Calculated properties

* cubic HgAl₂Se₄ in Fd3̄m: HSE06+SOC undoped carriers of each sign (900 K) 1.1e+16 per cm³
* monoclinic Ag₂HgGeTeS₃ in Cm: HSE06+SOC undoped carriers of each sign (600 K) 1.2e+16 per cm³, undoped carriers of each sign (900 K) 3.2e+17 per cm³
* trigonal Mo₃Te₂S₄ in P3m1: r2SCAN+SOC (remark: The undoped crystal's own electrons and holes change the coefficient by 10 μV/K or more up to 10²⁰ per cm³ at 300 K, up to 10²¹ at 600 K and up to 10²¹ at 900 K, and the second set's often at heavier doping and lower temperature too. Those values, of which some even have their sign reversed, hang on the overlap, and on giving electrons and holes the same relaxation time. r2SCAN can close a real gap. HSE06 gives these bands no gap) undoped carriers of each sign (300 K) 1.6e+20 per cm³, undoped carriers of each sign (600 K) 2.3e+20 per cm³, undoped carriers of each sign (900 K) 3.2e+20 per cm³
* La3BiO3 in C2/m: r2SCAN+SOC (remark: The undoped crystal's own electrons and holes change the coefficient by 10 μV/K or more up to 10¹⁸ per cm³ at 600 K and up to 10¹⁹ at 900 K, and the second set's often at heavier doping and lower temperature too. Those values hang on the gap, and on giving electrons and holes the same relaxation time. r2SCAN usually makes a gap too narrow. HSE06 gives these bands a gap of 0.89 eV) undoped carriers of each sign (600 K) 2.8e+17 per cm³, undoped carriers of each sign (900 K) 5.5e+18 per cm³
* BeZnSn2As4 in I-4: r2SCAN+SOC (remark: The undoped crystal's own electrons and holes change the coefficient by 10 μV/K or more up to 10¹⁸ per cm³ at 900 K, and the second set's often at heavier doping and lower temperature too. Those values hang on the gap, and on giving electrons and holes the same relaxation time. r2SCAN usually makes a gap too narrow. HSE06 gives these bands a gap of 1.09 eV) undoped carriers of each sign (600 K) 1.5e+16 per cm³, undoped carriers of each sign (900 K) 4.1e+17 per cm³
* Bi2Te3 in P-3m1: r2SCAN+SOC (remark: The undoped crystal's own electrons and holes change the coefficient by 10 μV/K or more up to 10¹⁹ per cm³ at 300 K, up to 10²⁰ at 600 K and up to 10²⁰ at 900 K, and the second set's often at heavier doping and lower temperature too. Those values, of which some even have their sign reversed, hang on the gap, and on giving electrons and holes the same relaxation time. r2SCAN usually makes a gap too narrow. HSE06 gives these bands a gap of 0.11 eV) undoped carriers of each sign (300 K) 1.6e+18 per cm³, undoped carriers of each sign (600 K) 1.3e+19 per cm³, undoped carriers of each sign (900 K) 3.6e+19 per cm³
* Cs2Te2 in Pbam: r2SCAN+SOC (remark: The undoped crystal's own electrons and holes change the coefficient by 10 μV/K or more up to 10¹⁸ per cm³ at 900 K, and the second set's often at heavier doping and lower temperature too. Those values hang on the gap, and on giving electrons and holes the same relaxation time. r2SCAN usually makes a gap too narrow. HSE06 gives these bands a gap of 1.74 eV) undoped carriers of each sign (600 K) 1e+15 per cm³, undoped carriers of each sign (900 K) 1.4e+17 per cm³
* orthorhombic SrCu₂GeSe₄ in Ama2: HSE06+SOC undoped carriers of each sign (900 K) 4e+15 per cm³
* SrBiCuOSe2 in P21/m: r2SCAN+SOC (remark: The undoped crystal's own electrons and holes change the coefficient by 10 μV/K or more up to 10¹⁸ per cm³ at 600 K and up to 10¹⁹ at 900 K, and the second set's often at heavier doping and lower temperature too. Those values, of which some even have their sign reversed, hang on the gap, and on giving electrons and holes the same relaxation time. r2SCAN usually makes a gap too narrow. HSE06 gives these bands a gap of 1.40 eV) undoped carriers of each sign (600 K) 7.9e+16 per cm³, undoped carriers of each sign (900 K) 2.1e+18 per cm³
* ThSe2 in Pnma: r2SCAN+SOC (remark: The undoped crystal's own electrons and holes change the coefficient by 10 μV/K or more up to 10¹⁸ per cm³ at 900 K, and the second set's often at heavier doping and lower temperature too. Those values hang on the gap, and on giving electrons and holes the same relaxation time. r2SCAN usually makes a gap too narrow. HSE06 gives these bands a gap of 1.03 eV) undoped carriers of each sign (600 K) 2.1e+16 per cm³, undoped carriers of each sign (900 K) 5.8e+17 per cm³
* NdN in Fm-3m: hybrid DFT (HSE06) undoped carriers of each sign (300 K) 2.5e+14 per cm³, undoped carriers of each sign (600 K) 2.1e+17 per cm³, undoped carriers of each sign (900 K) 2.9e+18 per cm³
* BaCu2GeSeS3 in P1: HSE06+SOC undoped carriers of each sign (900 K) 1.9e+15 per cm³
* TbAs in Fm-3m: r2SCAN+SOC (remark: The undoped crystal's own electrons and holes change the coefficient by 10 μV/K or more up to 10²⁰ per cm³ at 300 K, up to 10²¹ at 600 K and up to 10²¹ at 900 K, and the second set's often at heavier doping and lower temperature too. Those values, of which some even have their sign reversed, hang on the overlap, and on giving electrons and holes the same relaxation time. r2SCAN can close a real gap. In the DFT code and without spin-orbit coupling, HSE06 gives these bands no gap) undoped carriers of each sign (300 K) 3.2e+20 per cm³, undoped carriers of each sign (600 K) 3.3e+20 per cm³, undoped carriers of each sign (900 K) 3.6e+20 per cm³
* B20 RhGe in P213: HSE06+SOC undoped carriers of each sign (300 K) 3.4e+20 per cm³, undoped carriers of each sign (600 K) 4.1e+20 per cm³, undoped carriers of each sign (900 K) 5.4e+20 per cm³
* orthorhombic Sc₂TeSe₂ in Immm: HSE06+SOC undoped carriers of each sign (600 K) 4.5e+14 per cm³, undoped carriers of each sign (900 K) 4.3e+16 per cm³
* rhombohedral Zn₂In₂S₅ in R3m: HSE06+SOC undoped carriers of each sign (600 K) 7.9e+15 per cm³, undoped carriers of each sign (900 K) 2.3e+17 per cm³
* hexagonal ScAuSi in P6̄m2: r2SCAN+SOC (remark: The undoped crystal's own electrons and holes change the coefficient by 10 μV/K or more up to 10²⁰ per cm³ at 300 K, up to 10²⁰ at 600 K and up to 10²⁰ at 900 K, and the second set's often at heavier doping and lower temperature too. Those values, of which some even have their sign reversed, hang on the overlap, and on giving electrons and holes the same relaxation time. r2SCAN can close a real gap. HSE06 gives these bands no gap) undoped carriers of each sign (300 K) 3.1e+20 per cm³, undoped carriers of each sign (600 K) 3.7e+20 per cm³, undoped carriers of each sign (900 K) 4.7e+20 per cm³
* PdGeSeS2 in C2/m: r2SCAN+SOC (remark: The undoped crystal's own electrons and holes change the coefficient by 10 μV/K or more up to 10¹⁸ per cm³ at 900 K, and the second set's often at heavier doping and lower temperature too. Those values hang on the gap, and on giving electrons and holes the same relaxation time. r2SCAN usually makes a gap too narrow. HSE06 gives these bands a gap of 2.03 eV) undoped carriers of each sign (600 K) 5.3e+14 per cm³, undoped carriers of each sign (900 K) 7.6e+16 per cm³
* orthorhombic BaLaCuTeS₂ in Cmcm: HSE06+SOC undoped carriers of each sign (900 K) 4e+15 per cm³
* hexagonal SmCuSn in P6₃mc: r2SCAN+SOC (remark: The undoped crystal's own electrons and holes change the coefficient by 10 μV/K or more up to 10²⁰ per cm³ at 300 K, up to 10²⁰ at 600 K and up to 10²¹ at 900 K, and the second set's often at heavier doping and lower temperature too. Those values, of which some even have their sign reversed, hang on the overlap, and on giving electrons and holes the same relaxation time. r2SCAN can close a real gap. In the DFT code and without spin-orbit coupling, HSE06 gives these bands no gap) undoped carriers of each sign (300 K) 3.4e+20 per cm³, undoped carriers of each sign (600 K) 3.7e+20 per cm³, undoped carriers of each sign (900 K) 4.3e+20 per cm³
* monoclinic AgZnGaTe₃ in Cm: HSE06+SOC undoped carriers of each sign (600 K) 3.9e+15 per cm³, undoped carriers of each sign (900 K) 1.6e+17 per cm³
* monoclinic AgCdInSe₃ in Cm: HSE06+SOC undoped carriers of each sign (600 K) 1.7e+16 per cm³, undoped carriers of each sign (900 K) 3.2e+17 per cm³
* monoclinic PdSO₄ (palladium(II) sulfate) in C2/c: r2SCAN+SOC (remark: The undoped crystal's own electrons and holes change the coefficient by 10 μV/K or more up to 10¹⁸ per cm³ at 900 K, and the second set's often at heavier doping and lower temperature too. Those values hang on the gap, and on giving electrons and holes the same relaxation time. r2SCAN usually makes a gap too narrow. HSE06 gives these bands a gap of 3.15 eV; The holes are so heavy that they may hop rather than move in bands, which the calculation assumes) undoped carriers of each sign (900 K) 1.8e+17 per cm³
* monoclinic AgInGa₄Te₈ in C2: HSE06+SOC undoped carriers of each sign (600 K) 1.1e+16 per cm³, undoped carriers of each sign (900 K) 3.2e+17 per cm³
* GaAlP2 in P-4m2: r2SCAN+SOC undoped carriers of each sign (900 K) 1.2e+15 per cm³
* orthorhombic SrCa₃Ge₂ in Pmc2₁: r2SCAN+SOC (remark: The undoped crystal's own electrons and holes change the coefficient by 10 μV/K or more up to 10¹⁸ per cm³ at 600 K and up to 10¹⁹ at 900 K, and the second set's often at heavier doping and lower temperature too. Those values, of which some even have their sign reversed, hang on the gap, and on giving electrons and holes the same relaxation time. r2SCAN usually makes a gap too narrow. HSE06 gives these bands a gap of 0.81 eV) undoped carriers of each sign (600 K) 6.3e+16 per cm³, undoped carriers of each sign (900 K) 1.5e+18 per cm³
* orthorhombic Zn₂VN₃ in Cmc2₁: r2SCAN+SOC undoped carriers of each sign (900 K) 2e+16 per cm³
* monoclinic Ag₃AsO₄ (silver orthoarsenate) in C2/c: r2SCAN+SOC (remark: The undoped crystal's own electrons and holes change the coefficient by 10 μV/K or more up to 10¹⁹ per cm³ at 600 K and up to 10²⁰ at 900 K, and the second set's often at heavier doping and lower temperature too. Those values, of which some even have their sign reversed, hang on the gap, and on giving electrons and holes the same relaxation time. r2SCAN usually makes a gap too narrow. HSE06 gives these bands a gap of 1.28 eV) undoped carriers of each sign (300 K) 3.5e+16 per cm³, undoped carriers of each sign (600 K) 3.5e+18 per cm³, undoped carriers of each sign (900 K) 2.1e+19 per cm³
* monoclinic Y₂ScIn₃Te₆ in C2/m: r2SCAN+SOC (remark: The undoped crystal's own electrons and holes change the coefficient by 10 μV/K or more up to 10¹⁹ per cm³ at 300 K, up to 10¹⁹ at 600 K and up to 10²⁰ at 900 K, and the second set's often at heavier doping and lower temperature too. Those values, of which some even have their sign reversed, hang on the overlap, and on giving electrons and holes the same relaxation time. r2SCAN can close a real gap. HSE06 gives these bands no gap) undoped carriers of each sign (300 K) 3.7e+19 per cm³, undoped carriers of each sign (600 K) 5.8e+19 per cm³, undoped carriers of each sign (900 K) 8.6e+19 per cm³
* Ag2InAlSe4 in I-4: HSE06+SOC undoped carriers of each sign (900 K) 2.1e+15 per cm³
* orthorhombic PbCdO₃ in Pnma: HSE06+SOC undoped carriers of each sign (600 K) 2.4e+16 per cm³, undoped carriers of each sign (900 K) 7e+17 per cm³
* BiSbTe2S in R3m: r2SCAN+SOC (remark: The undoped crystal's own electrons and holes change the coefficient by 10 μV/K or more up to 10¹⁸ per cm³ at 300 K, up to 10¹⁹ at 600 K and up to 10²⁰ at 900 K, and the second set's often at heavier doping and lower temperature too. Those values, of which some even have their sign reversed, hang on the gap, and on giving electrons and holes the same relaxation time. r2SCAN usually makes a gap too narrow. HSE06 gives these bands a gap of 0.05 eV) undoped carriers of each sign (300 K) 2.6e+17 per cm³, undoped carriers of each sign (600 K) 2.7e+18 per cm³, undoped carriers of each sign (900 K) 1.2e+19 per cm³